Relaxed structures from a DFT study of the aqueous cleavage of the Ge-Si bond of GeH2-Si on an edge of a ten-atom cage cut from silicon and capped with H, as on a (100) face, with Si elsewhere (a cluster model of SiGe) by water; 3 further explicit waters

They can include metastable forms and fragments. Learned potentials proposed many of the starting structures.

The reactants' complex (1 Ge, 24 H, 4 O and 9 Si atoms, singlet), relaxed in B3LYP-D4 in a continuum of water:
38
pbc="F F F"
Si -0.621 2.493 3.183
Si -2.018 0.615 3.373
Si -0.694 -1.323 3.477
Si 0.611 -1.507 1.536
Si 1.986 0.385 1.361
Si 0.669 2.325 1.229
Si -0.771 2.239 -0.624
Si -2.178 0.369 -0.462
Si -3.443 0.527 1.508
Ge -0.853 -1.624 -0.356
O 3.059 -1.897 -2.196
O 1.179 -2.652 -4.067
O 2.54 0.721 -2.835
O 0.276 -0.046 -4.2
H -1.447 3.732 3.14
H 0.271 2.581 4.373
H -2.835 0.724 4.616
H -1.568 -2.522 3.616
H 0.183 -1.258 4.68
H 1.451 -2.738 1.605
H 2.858 0.278 0.159
H 2.871 0.477 2.557
H 1.557 3.52 1.112
H 0.024 2.173 -1.881
H -1.588 3.484 -0.667
H -3.085 0.314 -1.645
H -4.291 1.751 1.475
H -4.349 -0.65 1.622
H -1.783 -2.852 -0.21
H -0.043 -1.801 -1.655
H 2.756 -2.078 -1.293
H 2.915 -0.925 -2.323
H 0.52 -3.224 -3.645
H 1.853 -2.481 -3.362
H 1.683 0.552 -3.3
H 2.312 1.289 -2.083
H 0.501 -1.01 -4.179
H -0.509 0.039 -3.638

The products' complex (1 Ge, 24 H, 4 O and 9 Si atoms, singlet), relaxed in B3LYP-D4 in a continuum of water:
38
pbc="F F F"
Si 1.433 -2.499 2.528
Si -0.607 -3.215 1.617
Si -0.47 -3.186 -0.725
Si 0.032 -1.039 -1.536
Si 2.006 -0.27 -0.53
Si 1.883 -0.309 1.814
Si 0.236 1.172 2.619
Si -1.623 0.043 3.514
Si -2.382 -1.819 2.297
Ge -1.808 0.472 -1.22
O 2.107 3.03 -3.214
O -0.014 1.763 -4.416
O 0.504 3.583 -1.042
O -1.466 2.02 -2.141
H 2.526 -3.41 2.089
H 1.368 -2.544 4.016
H -0.892 -4.609 2.066
H -1.758 -3.658 -1.307
H 0.603 -4.118 -1.176
H 0.239 -1.128 -3.01
H 3.117 -1.168 -0.96
H 2.33 1.104 -0.997
H 3.207 0.121 2.353
H 0.832 1.988 3.715
H -0.177 2.11 1.542
H -2.741 1.001 3.741
H -3.312 -2.595 3.164
H -3.148 -1.386 1.096
H -2.063 0.876 0.243
H -3.107 -0.037 -1.874
H -0.796 2.58 -1.672
H 2.752 2.348 -2.975
H -0.628 1.836 -3.638
H 1.171 3.405 -1.752
H 1.401 2.549 -3.716
H 0.861 3.16 -0.246
H -0.419 2.299 -5.114
H -1.196 -0.473 4.846

An intermediate (1 Ge, 24 H, 4 O and 9 Si atoms, singlet), relaxed in B3LYP-D4 in a continuum of water:
38
pbc="F F F"
Si -3.254 1.294 1.743
Si -2.647 2.45 -0.206
Si -2.971 0.987 -2.009
Si -2.033 -1.157 -1.745
Si -1.781 -1.979 0.451
Si -1.651 -0.368 2.155
Si 0.476 0.621 2.249
Si 1.065 1.372 0.102
Si -0.419 3.184 -0.092
Ge -0.006 -1.345 -3.01
O 4.612 0.509 0.162
O 1.493 -1.017 -1.885
O 3.743 -1.764 1.446
O 2.258 -2.97 -0.444
H -4.615 0.702 1.595
H -3.303 2.233 2.9
H -3.587 3.594 -0.412
H -2.433 1.566 -3.273
H -4.435 0.783 -2.208
H -2.93 -2.111 -2.464
H -2.98 -2.833 0.697
H -0.597 -2.883 0.484
H -1.996 -1.078 3.425
H 0.426 1.63 3.355
H 1.409 -0.442 2.742
H 2.334 2.143 0.437
H -0.368 4.194 1.013
H -0.179 3.967 -1.345
H 0.336 -2.761 -3.496
H 0.214 -0.291 -4.106
H 3.864 1.134 0.193
H 5.333 0.967 0.624
H 1.341 -0.19 -1.231
H 1.783 -1.822 -1.297
H 3.143 -1.46 2.145
H 4.072 -0.934 1.02
H 2.797 -2.559 0.289
H 1.487 -3.365 -0.007

An intermediate (1 Ge, 24 H, 4 O and 9 Si atoms, singlet), relaxed in B3LYP-D4 in a continuum of water:
38
pbc="F F F"
Si 3.495 1.215 0.101
Si 2.338 -0.695 0.821
Si 1.21 -1.368 -1.118
Si -0.535 0.117 -1.617
Si 0.185 2.364 -1.578
Si 1.927 2.945 -0.1
Si 1.112 3.319 2.07
Si -0.486 1.653 2.491
Si 0.93 -0.232 2.653
Ge -2.521 -0.428 -0.378
O -2.935 1.6 0.382
O -0.966 -3.656 1.128
O -2.425 -2.501 -0.814
O -1.655 -3.253 -3.273
H 4.203 0.929 -1.18
H 4.53 1.632 1.091
H 3.316 -1.77 1.173
H 0.701 -2.762 -1.042
H 2.161 -1.31 -2.267
H -0.966 -0.157 -3.023
H -0.992 3.251 -1.352
H 0.652 2.626 -2.972
H 2.584 4.148 -0.698
H 0.487 4.68 2.075
H 2.321 3.456 2.947
H -0.693 1.846 3.984
H 0.125 -1.489 2.832
H 1.864 -0.249 3.827
H -3.87 -0.341 -1.095
H -2.523 -0.82 1.097
H -2.867 2.328 -0.259
H -1.32 -2.493 -3.775
H -0.155 -4.052 0.77
H -0.649 -2.943 1.708
H -2.137 -2.784 -1.726
H -1.851 -2.974 -0.15
H -2.396 -3.59 -3.803
H -2.199 1.758 1.073

A reactant or product on its own (1 Ge, 18 H, 1 O and 9 Si atoms, singlet), relaxed in B3LYP-D4 in a continuum of water:
29
pbc="F F F"
O -3.293 0.068 -2.302
Ge -2.692 -0.882 -0.851
Si -0.631 -1.967 -1.432
Si 0.765 -0.495 -2.612
Si 1.581 1.216 -1.23
Si -0.203 2.536 -0.43
Si -0.431 2.373 1.902
Si -0.364 0.195 2.784
Si 1.352 -1.101 1.816
Si 2.783 0.252 0.539
Si 0.456 -2.805 0.473
H -2.688 0.796 -2.514
H -2.572 0.107 0.324
H -3.851 -1.868 -0.611
H -0.99 -3.106 -2.326
H 1.91 -1.271 -3.166
H 0.015 0.092 -3.757
H 2.494 2.082 -2.033
H 0.06 3.961 -0.774
H -1.462 2.138 -1.114
H 0.731 3.099 2.489
H -1.669 3.071 2.351
H -0.098 0.31 4.246
H -1.673 -0.489 2.622
H 2.133 -1.744 2.913
H 3.367 1.319 1.4
H 3.904 -0.565 -0.003
H 1.56 -3.699 0.023
H -0.494 -3.625 1.274
